First-principles data

Compound, Symmetry, Case, Theory, Remark, Result, expt.
Zr2CO, C2/c, -, "phonons alone in r²SCAN, at 300 K", -, conduction-electron mean free path at 300 K calculated with r2SCAN plus any correction for spin-orbit interaction 6.0 nm; intrinsic (phonon-limited) resistivity ρ at 300 K 24.34 μΩ-cm, -
Sc2Se (scandium selenide), "Pnma, No. 62", -, DFT (r2SCAN), -, cell volume per atom 20.6 Å³/atom, -
GaAg2BTe4, "I-4, No. 82", -, phonons at Γ and the response to a field (r²SCAN), -, "relative permittivity εr (static, AMSET input) 12.0; effective POP energy 19 meV", -
hcp Sc, "P6_3/mmc, No. 194", -, DFT (r2SCAN), -, bulk modulus B0 57 GPa, "bulk modulus = 56.7 GPa (α, hcp, 300 K)"
MgV4Os5, P4/mmm, -, DFT (r2SCAN), -, cell volume per atom 13.9 Å³/atom, -
RbCeCuSe3, Cmcm, -, AMSET (on r²SCAN's bands), -, electron mobility in the photodiode 0.1 cm²/Vs; hole drift mobility in the photodiode 5.0 cm²/Vs, -
Bi3SbO7, P-1, -, DFT (r2SCAN), -, formation enthalpy -1.42 eV/atom, -
Nb-Mo compound NbMo4, "R-3m, No. 166", (10-17) surface plane, DFT (r2SCAN), -, surface energy 3.25 J/m², -
CdGeO3, "C2/c, No. 15", -, DFT (r2SCAN), -, mass density 5.94 g cm⁻³; formation energy with respect to competing phases 5 meV/atom; atomization energy per atom 4.33 eV/atom, "density = 5.7 g/cm³ (diopside type, direct density measurement)"
InGeTe3, "P-31m, No. 162", -, hybrid DFT (HSE06), -, computed Eg 0.67 eV, -
Y3Mg5, Cmmm, (221) surface, DFT (r2SCAN), -, surface energy 0.97 J/m², -
Hf-Co-Ga compound HfCoGa, "P-62m, No. 189", -, DFT (r2SCAN), the magnetic order is undecided, largest atom-resolved magnetic moment 0.90 μB; μ_0M_s 0.07 T; absolute value of the spin polarization at EF 0.00 %; ferromagnetic stabilization energy relative to the lowest competing magnetic order -19 meV per magnetic atom, -